Within MS0, rhombohedral Sn2PSe2 in R-3m, #166 (+1.6% uniaxial strain along [11-20]) is found to have a density of states within about 0.2 eV of the Fermi energy of 0.221 states/eV per atom.

Within HSE06, ZrRh2Ga in Fm-3m is found to have a density of states within about 0.2 eV of the Fermi energy of 0.560 states/eV per atom and a Fermi velocity averaged over the Fermi surface of 4.665 10⁵ m/s.

Within WC, rhombohedral Mg2SnHg2S5 in R3m, #160 (at 12 GPa) is found to have a density of states within about 0.2 eV of the Fermi energy of 0.131 states/eV per atom.

orthorhombic AlNbRu4Co2 in Pmm2, #25 was studied in PBEsol, where its density of states within about 0.2 eV of the Fermi energy equals 1.236 states/eV per atom.

rhombohedral Cr2ZnC in R-3m, #166 was studied in mBEEF, where its density of states within about 0.2 eV of the Fermi energy equals 0.851 states/eV per atom and its Fermi velocity averaged over the Fermi surface equals 2.768 10⁵ m/s.

Within SCAN+rVV10, orthorhombic La4Ir3Ge in Pmm2, #25 (at 3 GPa) is found to have a density of states within about 0.2 eV of the Fermi energy of 0.568 states/eV per atom.

Within WC, AgInS2 in P3m1 (on the lattice of AgInSe2) (remark: doubtful: the average over energy may be far from the value at the Fermi level itself, and can even change the other way) is found to have a density of states within about 0.2 eV of the Fermi energy of 0.207 states/eV per atom.

Within r2SCAN, Y3Ru2In in P4/mmm (-1% uniaxial strain along [100]) is found to have a density of states within about 0.2 eV of the Fermi energy of 0.502 states/eV per atom, an energy relative to the unstrained structure of 0.808 meV per atom and a σ_uniaxial (tensile > 0) of -1.199 GPa.

Zr2Ir2Al3Ga in Cm (+3% biaxial strain in the (010) plane, other dimensions held) was studied in mBEEF, where its density of states within about 0.2 eV of the Fermi energy equals 0.439 states/eV per atom.

AgInSn5 in P4/mmm was studied in HISS+SOC, where its density of states within about 0.2 eV of the Fermi energy equals 0.391 states/eV per atom.

Within LDA, monoclinic Sc4AsS4 in C2/m, #12 (+1.5% uniaxial strain along [100]) is found to have a density of states within about 0.2 eV of the Fermi energy of 0.272 states/eV per atom.

Within BEEF-vdW, tetragonal MgCuZn2O4 in I-42m, #121 (at 4 GPa) is found to have a density of states within about 0.2 eV of the Fermi energy of 0.657 states/eV per atom, a spin polarization around the Fermi energy of -98.21 % and a largest single-site spin moment (m_max) of 0.556 μ_B.

Within PBEsol, orthorhombic Pd2Rh2Cu in Cmcm, #63 is found to have a density of states within about 0.2 eV of the Fermi energy of 1.557 states/eV per atom, a G_Hill of 88.82 GPa, a Young's modulus (Voigt–Reuss–Hill average) of 235.9 GPa, a ν (Hill average) of 0.328, a vL (polycrystal) of 5.411 km/s and a vt (polycrystal) of 2.739 km/s.

Ni2AgCu2Al5 in C2/m (-2.4% biaxial strain in the (010) plane) was studied in PBEsol, where its density of states within about 0.2 eV of the Fermi energy equals 0.270 states/eV per atom and its avg. in-plane stress (+ = tension) equals -6.831 GPa.

monoclinic PdNiSn2 in P21/m, #11 (at 6 GPa) was studied in HSE06, where its density of states within about 0.2 eV of the Fermi energy equals 0.216 states/eV per atom.

hexagonal MnWP2 in P63/mmc, #194 was studied in PBEsol, where its density of states within about 0.2 eV of the Fermi energy equals 0.501 states/eV per atom, its largest single-site spin moment (m_max) equals 1.610 μ_B, its MAE (positive for easy axis) equals -0.160 meV per atom, its magnetocrystalline anisotropy energy density (positive for an easy axis) equals -1.942 MJ/m³, its orbital magnetic moment of the most magnetic element equals 0.015 μ_B and its G_Hill equals 136.8 GPa.

rhombohedral LaY4 in R-3m, #166 was studied in r2SCAN, where its density of states within about 0.2 eV of the Fermi energy equals 1.525 states/eV per atom, its G_Hill equals 17.27 GPa, its Young's modulus (Voigt–Reuss–Hill average) equals 44.45 GPa, its elastic tensor component C11 equals 64.59 GPa, its elastic tensor component C12 equals 23.02 GPa and its elastic tensor component C13 equals 17.11 GPa.

Within MS-PBEl, Zn4N in Pm-3m is found to have a density of states within about 0.2 eV of the Fermi energy of 0.323 states/eV per atom.

Within TM, tetragonal UCoGa5 in P4/mmm, #123 is found to have a density of states within about 0.2 eV of the Fermi energy of 0.526 states/eV per atom.

Within PBEsol+U+SOC, orthorhombic LuRu2BP in Cmcm, #63 is found to have a density of states within about 0.2 eV of the Fermi energy of 0.448 states/eV per atom.

Au2Si in Fm-3m was studied in HSE06, where its density of states within about 0.2 eV of the Fermi energy equals 0.304 states/eV per atom and its Fermi velocity averaged over the Fermi surface equals 13.88 10⁵ m/s.

tetragonal Ru2Al3 in I4/mmm, #139 (at 2.5 GPa) was studied in BEEF-vdW, where its density of states within about 0.2 eV of the Fermi energy equals 0.258 states/eV per atom.

tetragonal Sr2MgAl7 in P-4m2, #115 was studied in PBEsol, where its density of states within about 0.2 eV of the Fermi energy equals 0.230 states/eV per atom.

tetragonal AuCu2AsSe4 in P-42m, #111 was studied in LDA, where its density of states within about 0.2 eV of the Fermi energy equals 0.578 states/eV per atom.